Calculated properties

When Pca2₁ Hf0.25Zr0.75O2 with 3.12% Ce on the cation sites (stress-free, one quasi-random Zr24Hf7CeO64 cell) is calculated with r2SCAN+rVV10, the average Z*_Born(Ce) is 5.53 e, the average Z*_Born(Zr) is 5.37 e, the average Z*_Born(Hf) is 5.29 e and the average Z*_Born(O) is -2.68 e. We ran r2SCAN+rVV10 on anatase TiO2 with 1 Sc for Ti and 1 Ta for Ti in 8 formula units (lowest arrangement found, stress-free, space group P-42m) (remark: not checked against measurements) and found that its O weight at the valence band maximum (VBM) is 0.97 and its Ti weight at the conduction band minimum (CBM) is 0.98.